Task: estimate the HSE06 result for nitrogen substituting for oxygen in InSc3O (space group #166) (1 of 7 replaced) (remark: doubtful: it includes the strain energy of another functional's geometry).
Answer: substitutional energy 1.36 eV

Task: estimate the PBEsol+D3 result for In substituting for Mg in MgLaCuP2 (space group P3m1) (1 in 6) (remark: doubtful: it includes the strain energy of another functional's geometry).
Answer: substitutional energy 1.48 eV

Task: estimate the PBEsol result for barium substituting for rubidium in CuK4RbO2Se (space group #123) (1 of 4 replaced).
Answer: substitutional energy -0.70 eV

Task: estimate the PET-OMat-S (machine-learned potential) result for In substituting for Sn in Ca4Sn3GeN8 (space group R-3m) (1 in 6).
Answer: substitutional energy 0.89 eV

Q: What does HSE06 give for sodium substituting for calcium in CuCaBN (space group #129) (1 of 8 replaced)?
A: The substitutional energy is 1.86 eV.

Task: estimate the r²SCAN result for iodine substituting for sulfur (site 1 of 2) in ordered ZnS0.4Se0.2Te0.4 (space group #8) (1 of 6 replaced).
Answer: substitutional energy 2.36 eV

Task: estimate the PBEsol result for silicon substituting for tin in SnAg2MgTe4 (space group #82) (1 of 5 replaced).
Answer: substitutional energy 0.32 eV

Task: estimate the r2SCAN+SOC result for indium substituting for tin (11-fold site) in Sn5Sr3 (space group #63) (1 of 20 replaced) (remark: doubtful: it includes the strain energy of another functional's geometry).
Answer: substitutional energy 0.07 eV

Task: estimate the r2SCAN+rVV10 result for zinc substituting for manganese in MnCsF4 (space group #85) (1 of 4 replaced).
Answer: substitutional energy 1.91 eV

Task: estimate the r²SCAN result for strontium substituting for barium in InOsBa2O6 (space group #225) (1 of 8 replaced) (remark: not the ground state).
Answer: substitutional energy 0.17 eV

Task: estimate the SevenNet-0 (machine-learned potential) result for indium substituting for tin in ordered ZnSn0.5Ge0.5As2 (space group #82) (1 of 5 replaced).
Answer: substitutional energy 0.04 eV

Q: What does LDA give for germanium substituting for zinc in spinel zinc gallium oxide (space group #227) (1 of 4 replaced) (remark: doubtful: it includes the strain energy of another functional's geometry)?
A: The substitutional energy is 2.44 eV.

Task: estimate the HSE06 result for boron substituting for zinc in LiNbO3-type zinc tin trioxide (space group #161) (1 of 8 replaced).
Answer: substitutional energy 0.54 eV

Q: What does HSE06 give for copper substituting for cadmium in ordered Mg0.5Cd0.25Zn0.25S (space group #121) (1 of 4 replaced) (remark: doubtful: it includes the strain energy of another functional's geometry)?
A: The substitutional energy is 1.77 eV.

Task: estimate the rVV10 result for tin substituting for lead in SbPbF7 (space group #2) (1 of 4 replaced).
Answer: substitutional energy 0.34 eV

Q: What does r2SCAN+SOC give for In substituting for Ge in L12 Ni3Ge (space group Pm-3m) (1 in 8)?
A: The substitutional energy is 1.00 eV.